| formula | space group | case | functional | remark | result |
|---|---|---|---|---|---|
| (111) face of bare rhodium | - | ordered monolayer of the phosphonic acid C11H25O3P (R-PO(OH)2 → RPO3H* + ½ H2, R = undecyl), 4.02 molecules per nm², 1 per cell | r2SCAN+rVV10 on rev-vdW-DF2 geometries | not checked against measurements | reaction energy per molecule (from the uncoated surface and the gas, negative if favourable) -2.60 eV; work function of the uncoated surface 5.25 eV |
| molybdenum (110) (clean starting surface, added fluorine coverage 14.3 nm⁻²) | - | recoil ejection of F from the surface, kick along the outward normal to the F atom, which has 2 F-Mo bonds to the surface and is outermost, 0.84 nm² cell at 0 K, one trajectory after a recoil of 5.598 eV | r2SCAN molecular dynamics | - | gain in potential energy (at 7.41 fs) 1.18 eV; gain in potential energy (at 16.27 fs) 2.75 eV; gain in potential energy (at 25.51 fs) 3.72 eV; gain in potential energy (at 39.66 fs) 4.35 eV; gain in potential energy (at 56.27 fs) 4.56 eV |
| oxidative attack of aqueous H2O2, together with HF, on the Si–Ge bond of the SiGe model cluster SiH2(OH)-GeH3 | - | 3 further explicit waters, etchant at 1 mol/L, its parts already together, multistep oxidation | r2SCAN-D4/SMD//B3LYP-D4 | this method missed its lab check; the change with temperature is unreliable; ωB97M-V's barriers for Ge and SiGe are far above those from measured etch rates | log10 of the Eyring rate per bond in s⁻¹ (80 °C, 1 mol/L of preassociated etchant) 3.8 |
| amorphous indium gallium zinc oxide with an atomic ratio of In:Ga:Zn = 1:2:1 | - | O atom (bonded to 2 Ga and 1 Zn; 3.20 Å from the defect) at an O vacancy holding one H (charge +1; as H on metal; the missing O was bonded to 1 In, 1 Ga and 1 Zn; nearest metals Zn at 2.0 Å, Ga at 2.0 Å, In at 2.9 Å, Ga at 3.1 Å and Ga at 3.2 Å) | r²SCAN | not checked against measurements; a learned potential made the glass; without the cell's charged background, about 0.2 eV higher per unit of positive charge; with the core hole its sign may differ | initial-state O 1s binding-energy shift (relative to its element's mean in the defect-free film) 0.40 eV; initial-state O 1s binding-energy shift (relative to the same atom without the defect) 0.26 eV |
| GaN | - | nearest-neighbor Fe_Ga–Ge_Ga pair, charge 0, spin 2, about C1 symmetry, nucleus: Ga with 4 N at 1.92 to 1.96 Å, 3.15 Å from the atom with the most spin, the lower in isotropic coupling's size of 2 such | PBEsol on HSE06 geometries | - | quadrupole coupling eQVzz/h of ⁶⁹Ga -7.82 MHz; net spin on the atom (in its Voronoi cell) 0.013 electrons |
| ScF3(100) at its sixfold site | - | ligand transfer F* + AlCl(CH3)2 → Cl* + AlF(CH3)2, which hands Cl to a top Sc atom (originally bonded to 6 F), 1.62 nm² cell | ωB97M-V//r2SCAN+rVV10 | not checked against measurements | adsorption energy before reaction (negative if bound) -2.33 eV; reaction energy (from the separated reactants to the separated products) -0.23 eV; reaction energy (from the separated reactants to the adsorbed products, before desorption) -2.77 eV; desorption energy of the gaseous product 2.54 eV |
| alpha-Al2O3 | R-3c | In on Al's site, in its lowest form at each charge | DD-r2SCAN | not checked against measurements | relaxation volume (charge 0) 9.9 Å³; slope of the formation energy with tensile biaxial strain in the (001) plane (charge 0) -304 meV/%; slope of the formation energy with tensile strain under uniaxial stress along [100] (charge 0) -107 meV/% |
| Ta | Im-3m | randomly placed interstitial F atoms, 3.0 per 100 lattice sites | LDA on PBEsol geometries | - | density of states at the Fermi level 1.1 states/(eV atom) |